First-principles data

compound & symmetry & case & method & remark & result \\
\hline
isolated Si atom on suspended monolayer h-BN with one N monovacancy & - & the relaxed defect's two sides differ, and one is called the upper & HSE06-D3(BJ) on r2SCAN+rVV10 geometries & r2SCAN+rVV10 missed the one such barrier measured; only between two bound sites, not for getting free; leaving the opening costs more; partly strain, at r2SCAN+rVV10's lattice constant & barrier to pass through the sheet from where it lands (from above) 2.66 eV; barrier to pass through the sheet from where it lands (from below) 2.66 eV \\
gas-phase electron-impact dissociative ionization e + SnClI$_{3}$ → SnClI$_{2}$⁺ + I + 2e & - & - & PBE0-D3(BJ)//ωB97X-D3(BJ) & not checked against measurements & thermochemical threshold E$_{th}$(0 K) 10.28 eV \\
(Al, F) co-doped rutile TiO$_{2}$ with 1 Al replacing Ti and 1 F replacing O in 8 formula units & - & film orientation: (001), biaxial strain: 0%, space group: Cm, configuration: lowest in energy found, axes: ideal rutile cell with a ≤ b & LDA & the same calculation in PBEsol on the r2SCAN+rVV10 structure missed its lab check & ε$_{∞}$,aa 6.39; ε$_{∞}$ (E ∥ b) 6.39; high-frequency dielectric constant along c 7.45 \\
H-passivated Si(111) surface with one H per top-layer Si & - & ordered monolayer of the alkene C6H12 (Si-H* + R-CH=CH2 → Si-CH2CH2R*, R = butyl), 3.91 molecules per square nanometre, with 2 in the computational cell & optB88-vdW on rev-vdW-DF2 geometries & not checked against measurements & reaction energy per molecule relative to the uncoated surface and gas-phase molecules (negative = favorable) -1.79 eV \\
H adlayer on the Si-terminated CoSi$_{2}$(111) surface & - & slab cell with a surface area of 1.12 nm² & RPBE//rev-vdW-DF2 & not checked against measurements; lies above a mixture of thinner and denser layers in rev-vdW-DF2 & ΔE$_{f}$ per adsorbate at 8.1 nm^-2 vs. H$_{2}$(g), mean -0.18 eV \\
wurtzite Al0.67Sc0.33N with Zn on 2.08% of the cation sites and Si on 2.08% of the cation sites & - & stress-free, one quasi-random Al30Sc16SiZnN48 cell & GGA-PBEsol & the same calculation in r2SCAN+rVV10 missed its lab check & electromechanical coupling factor kt² 23.6 % \\
bare Cu(111) & - & reaction [C5H4N]* + HfCp(NMe2)3 → NMe2* + [C5H4N]Hf(C5H5)(NMe2)2* (HfCp(NMe2)3 = (cyclopentadienyl)tris(dimethylamido)hafnium) at a full inhibitor layer of pyridine (bound by pyridine → C5H4N* + ½ H2; 4.7 per nm²), less one molecule per cell,, 1.48 nm² cell, gas at 10 Pa & transition-state theory on rev-vdW-DF2//r2SCAN+rVV10 & not checked against measurements; a surface atom is drawn up, over an unknown barrier; from a constrained structure, not a true saddle; with estimated vibrations & log10 of the surface reaction rate constant relative to the adsorbed state, k in s⁻¹, T = 250 °C -17.4 \\
MoI3 adsorbed on Mo(321) & - & - & rev-vdW-DF2 & a bond is so stretched that an adsorbate may be little more than its pieces; some starts fell apart, so it may be short-lived & shortest molybdenum-molybdenum bond from adsorbate to surface 2.42 Å; shortest I–Mo bond length between adsorbate and surface 2.79 Å; maximum Mo-I bond length within the adsorbate 3.39 Å \\
a-HfO$_{2}$ (6.7 OH/nm²) & - & reaction O-H* + RuCp2 → O-Ru(C5H5)* + CpH (RuCp2 = bis(cyclopentadienyl)ruthenium), in-plane cell area 1.19 nm² & optB88-vdW//r2SCAN+rVV10 & not checked against measurements; one patch of a glass that a learned potential made & reaction energy to the adsorbed products, relative to the separated reactants 0.10 eV; overall reaction energy, separated reactants to separated products 1.42 eV; annealed-surface reaction energy, separated reactants to separated products 1.06 eV; product desorption energy 1.31 eV \\
clean (110)-oriented RuAl surface & - & O atom (in CO; bonded to C) of reacted COS (split into CO (on Ru) and S (on Al and Ru)), coverage 1.00 × 10¹⁴ cm⁻² & RPBE ΔSCF on r2SCAN+rVV10 geometries & not checked against measurements; other products may be lower & O 1s XPS chemical shift referenced to O bonded to C in the free COS molecule after addition of the adsorbate-free surface's work function -3.99 eV \\
aqueous cleavage of the Si-C bond of Si(OH)3-C≡CH (a cluster model of a low-k film, as made or after a plasma) by F⁻ & - & 3 added explicit waters, c(etchant) = 1 mol/L, along the associative path & DLPNO-CCSD(T)/CBS//B3LYP-D4 plus ωB97M-V/SMD solvation & this method missed its lab check & free energy of the product complex with respect to the isolated reactants at 25 °C -30.8 kJ/mol \\
rutile SnO2 & P42/mnm & Ag on Sn's site, in its lowest form at each charge & r²SCAN & not checked against measurements & (-1/0) level relative to the valence band maximum 0.88 eV; pressure derivative of the (0/-1) level position above the valence-band maximum 29 meV/GPa; shift per unit pressure of the (0/-1) trap depth measured from the conduction band edge, E$_{C}$ − E$_{T}$ 24 meV/GPa \\
SiF4 adsorbed on a free monolayer of h-BN & - & coverage 0.74 per nm², intact & r2SCAN+rVV10 & - & shortest adsorbate-surface Si(ads)···N(surf) contact (non-bonded) 3.46 Å; largest Δr(Si–F) upon adsorption 0.001 Å \\
InGaZnO$_{4}$ with an amorphous structure & - & In atom (bonded to 5 O at 2.08 to 2.30 Å), no defects, quench #8 & r²SCAN & such values missed their lab check, which had only other elements; a learned potential made the glass; the sign means little, as η is near 1 & ¹¹⁵In C_Q -223 MHz; quadrupolar asymmetry parameter η$_{Q}$ 0.90 \\
Ni_6 cluster on monolayer WS$_{2}$ & - & minimum-energy configuration found, non-reacted with the surface & HSE06+D3(BJ)//r2SCAN+rVV10 & the same calculation in r2SCAN+rVV10 missed its lab check & E$_{b}$/n relative to isolated gas-phase atoms (positive = bound) 2.34 eV; E_4 + E_2 − E$_{N}$ (adsorbed clusters, N the total number of atoms) 0.33 eV \\
gas-phase reaction Al(NHMe)3 → Al(NHMe)2 + NHMe & - & - & a collision-limit estimate on ωB97M-V//PBE0-D3(BJ) & not checked against measurements & log10(k∞,max/s⁻¹) at 200 °C -27.0; log10(k∞,max/s⁻¹) at 300 °C -18.9; log10(k∞,max/s⁻¹) at 400 °C -13.2 \\
amorphous solid OsSi & - & static configuration from a melt quench & PBEsol + Kubo-Greenwood & the same calculation in r2SCAN missed its lab check on glasses; the true value may be far higher, owing to localization; not fully relaxed; a learned potential made the glass & zero-temperature resistivity 358 μΩ-cm \\
hydroxylated α-Al2O3(0001), with 15.3 bridging OH per nm² & - & Cl atom (bonded to Ta; accepting 2 H bonds from O; one of 5 alike) of intact adsorbed TaCl5, coverage 0.73 per nm² & HSE06 ΔSCF on r2SCAN+rVV10 geometries & not checked against measurements; a bond of the surface opens & Cl 2p3/2 XPS chemical shift with respect to the Cl atom of gas-phase TaCl$_{5}$ that is bound to Ta and lies 2.32 Å from its non-hydrogen neighbour -2.32 eV \\
gas-phase electron-impact dissociative ionization e + TiOCl → TiO⁺ + Cl + 2e & - & - & CCSD(T)//ωB97X-D3(BJ) & not checked against measurements; some of this molecule's thresholds have a large triples correction & thermochemical threshold E$_{th}$(0 K) 11.48 eV \\
pristine W(110) & - & reaction [C2H3O2]* + WCl5 → Cl* + [C2H3O2]WCl4* at a full inhibitor layer of acetic acid (bound by AcOH → C2H3O2* + ½ H2; 7.4 per nm²), less one molecule per cell,, 1.48 nm² supercell, gas pressure 10 Pa & transition-state theory on r2SCAN+rVV10 & not checked against measurements; a structure isn't fully relaxed; an upper limit; each molecule is taken to wait as the bound ion; from a constrained structure, not a true saddle; the true top may be higher; with estimated vibrations & log10 of the reaction probability per impingement at T = 400 °C -10.8 \\
paired La_Hf and V_O at the 180° DW on (010) in o-Hf$_{0.5}$Zr$_{0.5}$O$_{2}$ (Pca2_1) & - & wall propagation by O passage through the cation plane, tetragonal mode flipped with zero polar-layer shift (local Pbca stacking), (001)-layered cations, total defect charge +1, sites (0, 0, 0) and (0.25, -0.25, 0.25) of the nonpolar prototype cell, 3-fold O site, areal pair density 1/(53 Å²) & r2SCAN on r2SCAN+rVV10 geometries & not checked against measurements; the defect's form is only metastable; uncorrected for its images' field, which can attract the wall & barrier to the wall stepping through the defect in the more favourable direction 0.718 eV; energy barrier for the domain wall to step through the defect in the harder direction 0.906 eV; E$_{a}$ for domain-wall motion past the defect (overall, easy direction) 0.950 eV; highest overall energy barrier for domain-wall motion past the defect in the harder direction 1.019 eV \\
the gas-phase dissociative ionization e⁻ + GeCl2(PH3) → GeCl2⁺ + PH3 + 2 e⁻ & - & - & B2GP-PLYP-D3(BJ)//ωB97X-D3(BJ) & not checked against measurements & thermochemical threshold E$_{th}$(0 K) 10.53 eV \\
boron at the Σ13 (31$\bar{4}$0)[0001] symmetric tilt boundary of hexagonal close-packed Ru & - & areal solute density 1/0.83 nm⁻² & RPBE & only its sign in r2SCAN was checked against measurements; the host has moments that may be an artifact & free-surface minus interface segregation energy per solute atom (Rice-Wang, negative = embrittling), with the most stable site on either fracture surface 0.12 eV \\
HCN adsorbed on Si-terminated IrSi(011) (axes b < a < c) & - & - & detailed balance with unit sticking on optB88-vdW//rev-vdW-DF2 & the same calculation in rev-vdW-DF2 missed its lab check on binding energies & log10 of the thermal desorption rate constant k$_{des}$ in s⁻¹ at 200 °C 5.3; log10 of the thermal desorption rate constant k$_{des}$ in s⁻¹ at 300 °C 7.3; log10 of the thermal desorption rate constant k$_{des}$ in s⁻¹ at 400 °C 8.7 \\
rhodium interstitial in amorphous Ni$_{55}$W$_{45}$ & - & relaxation started from the biggest holes in the network, averaged over sites & r²SCAN & this method missed its lab check; a learned potential made the glass; other atoms move most in some hops; some hops don't start from their lowest state; single hops understate the barrier to diffusion & minimum single-hop barrier 2.10 eV \\
periclase (MgO) & - & Mg-site Pb, uncharged & GGA-PBEsol & - & Pb self-force constant (same in all directions) 15.6 eV/Å² \\
anti-CdI2-type Ag$_{2}$F & - & r2SCAN-relaxed structure & LAK & - & mean Fermi velocity v$_{F}$ 11.3 ×10⁵ m/s \\
aqueous-phase reaction of F⁻ with SiH(GeH$_{3}$)F-H (SiGe cluster model) that breaks the Si-H bond & - & 3 added explicit waters, c(etchant) = 1 mol/L, along the associative path & LC-ωPBE-D3(BJ)/SMD//B3LYP-D4 & this method missed its lab check & overall free-energy barrier ΔG‡ (25 °C, largest climb from the reactants or any earlier minimum) 100.3 kJ/mol; log10 k (Eyring, per bond, k in s⁻¹, 25 °C, 1 M etchant) -4.8 \\
amorphous SiO$_{2}$ with a surface OH density of 4.1 nm⁻² & - & band of the antisymmetric Si-O stretch of O bonded to two Si (one mode per cell) at the reacting site after the step O-H* + Si(nPr)(OMe)3 → O-Si(nPr)(OMe)2* + MeOH, 1.5 nm² per periodic cell & r2SCAN+rVV10 & such values missed their lab check in r2SCAN+rVV10; one small patch, and a learned potential made the glass; the product may have lower forms & ν̃_harm 1166 cm-1; ω$_{harm}$ (D in place of H) 1173 cm-1 \\
Pt(111) + 0.9 F nm⁻² (terrace) & - & etch step *PtF + *F → PtF2(g) (the Pt is an adatom, and takes F from the terrace), 1.07 nm² slab cell & r2SCAN+rVV10 & not checked against measurements; its electronic state is in doubt; the open-shell product is less sure; the product is barely a minimum & desorption energy (E$_{des}$) of the gas-phase product 2.62 eV \\
orthorhombic HfO2(100) on amorphous SiO2 & - & O atom (bonded to 2 Si at 1.62 Å with an angle of 121°; 6.2 Å into the amorphous SiO2 from the interface) in a stack & r2SCAN ΔSCF on HSE06 geometries & atoms' shifts narrowly missed their lab check; one small model of the interface; includes this model's interface dipole & O 1s core-level shift (CLS) from the average BE inside the orthorhombic HfO$_{2}$ layer 1.75 eV \\
amorphous In-Ga oxide (In:Ga = 3:1) & - & O atom (bonded to 3 In; 3.59 Å from the defect) at an O vacancy holding two H (charge +2; as one H on metal and a hydroxyl; the missing O was bonded to 1 In and 2 Ga; nearest metals In at 1.8 Å, Ga at 1.8 Å, Ga at 2.7 Å, Ga at 2.9 Å and Ga at 3.5 Å) & LAK on r2SCAN geometries & such values missed their lab check; a learned potential made the glass & C_Q (e²qQ/h) of ¹⁷O 2.43 MHz \\